[r2SCAN ΔSCF on r2SCAN+rVV10 geometries] bare Ru(0001), surface Ru atom (bonded to 9 Ru, and to C of the adsorbate; 0.1 Å above the adsorbate-free surface's top heavy atom; one of 2 alike) beside intact adsorbed W(CO)6, coverage 0.99 per nm² (remark: its lab check passed, but had no case like this; at best metastable, as a reacted form is lower): core-level Ru 3d5/2 binding energy (from the Fermi level, calibrated to one measured line) = 279.68 eV, core-level Ru 3d5/2 binding-energy shift (relative to the substrate's own line) = -0.31 eV, initial-state part of the Ru 3d5/2 shift (relative to the substrate's own line) = -0.31 eV, final-state (screening) part of the Ru 3d5/2 shift (relative to the substrate's own line) = 0.00 eV
[r2SCAN ΔSCF on r2SCAN+rVV10 geometries] clean RuAl(110) surface, surface Ru atom (bonded to 6 Al and 4 Ru, and to N and Al of the adsorbate; 0.2 Å above the adsorbate-free surface's top heavy atom; one of 2 alike) beside intact adsorbed Al(NMe2)3, adsorbed at a surface density of 1.00 × 10¹⁴ per cm² (remark: its lab check passed, but had no case like this; its calibration, in a metal, may not carry over): core-level Ru 3d5/2 binding energy (from the Fermi level, calibrated to one measured line) = 278.95 eV